First-principles data

Crystal & System & Theory & Remark & Result \\
\hline
methylated amorphous SiO2 (a model of SiOCH), with 2.8 Si-CH3 and 1.4 OH per nm², carrying the product of O-H* + Mo(MeCp)(CO)2(NO) → O-Mo(CO)2(NO)* + MeCpH & reaction Mo(CO)2(NO)* + H2 → MoH(CO)2(NO)* + H* (with that H on an atom that held the fragment), 1.45 nm² supercell & r2SCAN+rVV10 & one patch of a glass that a learned potential made; the slab may have a lower form & newly formed H-O bond length in the product 0.96 Å; newly formed Mo-H bond length in the product 1.80 Å \\
disordered RuO2 layer on Ru(0001), with 3.8 OH per nm² (a model of ruthenium's native oxide) & reaction C4H9S* → C4H8 + S* + H* at a full inhibitor layer of butanethiol (bound by BuSH + OH* → C4H9S* + H2O; 3.8 per nm²), 1.57 nm² cell & r2SCAN+rVV10 & one patch of a glass that a learned potential made & newly formed H-O bond length in the product 0.97 Å \\
clean (110) surface of molybdenum & reaction C2H5O* → C2H4 + OH* at a full inhibitor layer of ethanol (bound by EtOH → C2H5O* + ½ H2; 5.9 per nm²), 1.54 nm² supercell & r2SCAN+rVV10 & the reference surface relaxed to a lower form & newly formed H-O bond length in the product 0.96 Å \\
wurtzite CoO(0001) with 5.7 bridging OH per nm² (a model of cobalt's native oxide) & reaction C3H9Si* + H2 → C3H10Si + H* at a full inhibitor layer of (dimethylamino)trimethylsilane (bound by SiMe3(NMe2) + H* → SiC3H9* + C2H7N; 2.8 per nm²), 1.40 nm² cell & r2SCAN+rVV10 & - & newly formed H-O bond length in the product 0.96 Å \\